{"formula": "intermetallic IrCdIn", "sg": "#47", "case": "(010)-oriented surface", "xc": "r2SCAN", "surface energy per unit area [J m⁻²]": 0.99}
{"formula": "InAs2Te", "sg": "#123", "case": "(201)-oriented surface", "xc": "r2SCAN+rVV10", "remark": "perhaps lowered by a distortion", "surface energy per unit area [J m⁻²]": 0.14}
{"formula": "Hg2InBr", "sg": "Cmcm", "case": "(001) surface", "xc": "r2SCAN+rVV10", "surface energy per unit area [J m⁻²]": 0.31}
{"formula": "TmRuZn", "sg": "Imma", "case": "(101) surface", "xc": "r2SCAN", "surface energy per unit area [J m⁻²]": 1.53}
{"formula": "intermetallic Zr3Ti2Ga3", "sg": "#193", "case": "(21-30)-oriented surface", "xc": "r2SCAN+rVV10", "surface energy per unit area [J m⁻²]": 2.23}
{"formula": "titanium palladium oxide Ti3PdO", "sg": "#140", "case": "(301)-oriented surface", "xc": "r2SCAN", "surface energy per unit area [J m⁻²]": 2.05}
{"formula": "lanthanum gold germanide La2Au5Ge3", "sg": "#72", "case": "(211)-oriented surface", "xc": "r2SCAN", "surface energy per unit area [J m⁻²]": 0.90}
{"formula": "holmium gallium oxide HoGa31O48", "sg": "#1", "case": "(01-1)-oriented surface", "xc": "r2SCAN", "surface energy per unit area [J m⁻²]": 1.47}